Task: estimate the DFT-PBEsol result for ordered YSc₃Al₀.₅Ga₀.₅N₅ (#1).
Answer: calculated Eg 0.28 eV

Q: What does optB88-vdW give for Li₉Bi₂Sb (0 0 1) (#71) (7.0 Å film)?
A: The EA is 3.88 eV.

Q: What does DFT-PBE give for ZrTiN (1 0 0) (#31) (4.7 Å film)?
A: The near-Fermi-level density of states (DOS, window half-width ≈ 0.2 eV) is 0.985 states/eV per atom.

Q: What does DFT (LDA) give for ZnCdHfGeO₆ (#146) (remark: doubtful: it includes the strain energy of another functional's geometry)?
A: The excess enthalpy over a mechanical mixture of R3 Zn₂HfGeO₆ and R3 Cd₂HfGeO₆ is 22.50 meV/atom.

Task: estimate the DFT-PBEsol result for the (001) surface of HfGa2 (I41/amd) (12.6 Å film).
Answer: ⟨dNN⟩ 2.768 angstrom, film thickness (nucleus to nucleus) 10.80 angstrom and shortest interatomic distance 2.732 angstrom

Q: What does PET-OMat-S (machine-learned potential) give for Co3Ni2 (C2/m)?
A: The volume per atom is 10.8 A^3/atom.

Task: estimate the rev-vdW-DF2 result for Ti₂CGe MAX phase (#194).
Answer: near-Fermi-level density of states (DOS, window half-width ≈ 0.4 eV) 0.428 states/eV per atom

Q: What does DFT (LDA) give for MnP-type nickel monosilicide (0 0 1) (11.1 Å film)?
A: The near-Fermi-level density of states (DOS, window half-width ≈ 0.2 eV) is 0.379 states/eV per atom.

Q: What does DFT-r2SCAN give for RbNaTe (#216)?
A: The calculated Eg is 2.45 eV.

Q: What does DFT-PBEsol give for a neutral Pd vacancy (V(Pd)) (site 2 of 2) in PdNiGe (#31) (24-atom cell)?
A: The near-Fermi-level density of states (DOS, window half-width ≈ 0.4 eV) is 0.433 states/eV per atom.

Task: estimate the DFT-PBEsol result for a neutral Mg-on-Zn antisite (Mg(Zn)) (site 1 of 2) in ordered Mg₀.₅Zn₀.₅O (#164) (48-atom cell).
Answer: average nearest-neighbor outward relaxation at the defect site -0.021 angstrom and largest displacement of a host atom 0.026 angstrom

Q: What does DFT-PBEsol give for the (11-20) surface of In4NAs3 (R3m) (8.1 Å film)?
A: The EA is 4.26 eV.

Measurements on SiO2 (amorphous) find an ionisation energy of 9.4 eV.
Task: estimate the DFT-PBEsol result for rutile-type silicon(IV) oxide (1 0 1) (11.3 Å film).
Answer: IP 7.01 eV

Task: estimate the DFT-PBE result for SnSi5Ge6 (Pm) (remark: doubtful: the gap is so narrow that the bands may be inverted).
Answer: mh* (harmonic average over directions) 0.127 mₑ

Q: What does DFT-PBE give for Mo substituting for Ta (site 1 of 2) in LuScTa2O8 (P2) (1 in 4)?
A: The total spin magnetic moment of the cell is 1 μ_B.

Task: estimate the DFT-PBEsol result for a neutral Si vacancy (V(Si)) in chalcopyrite beryllium silicon nitride (32-atom cell).
Answer: calculated largest eigenvalue gap in the neighborhood of the Fermi level 3.471 eV and calculated E_LUMO − E_HOMO 3.471 eV

Task: estimate the DFT-HSE06 result for a thin (112̄0)-oriented layer of germanium(II) telluride (about 8 Å thick, with Cd for the outermost Ge).
Answer: IP 5.26 eV

Q: What does DFT-PBE give for TaVC (112̄0) (#156) (6.0 Å film)?
A: The electron work function is 3.55 eV.

Task: estimate the rSCAN result for Sr₂HfSnO₆ (#87) (remark: doubtful: the cell and its end members may not have kept one structure).
Answer: excess enthalpy over a mechanical mixture of I4/mcm SrSnO₃ and I4/mcm SrHfO₃ -14.05 meV/atom

Task: estimate the DFT (LDA) result for ordered Sn₀.₂₅Si₀.₂₅Ge₀.₅ (#6).
Answer: volume per atom 23.7 A^3/atom

Q: What does DFT-PBEsol give for TiAl2 (I41/amd)?
A: The near-Fermi-level density of states (DOS, window half-width ≈ 0.4 eV) is 0.439 states/eV per atom.

Measurements on Co (fcc, Fm-3m) find a work function of 5 eV.
Task: estimate the DFT-PBEsol result for cobalt metal (1 1 1) (#225) (16.0 Å film).
Answer: electron work function 5.20 eV

As measured, SnO (P4/nmm) has a formation enthalpy of -286 kJ/mol (tetragonal).
Q: What does DFT (LDA) give for alpha-tin(II) oxide?
A: The heat of formation is -1.54 eV atom⁻¹.

Q: What does rev-vdW-DF2 give for a freestanding sheet of ordered Sn₀.₅Ge₀.₅Se (#26) (2 layers)?
A: The calculated Eg is 0.79 eV.